Calculated properties

At the HSE06 level, a neutral Ag vacancy in Sc3Pt2Ag3 [P31m] (24-atom cell) shows a density of states within about 0.4 eV of the Fermi energy of 0.508 states/eV per atom.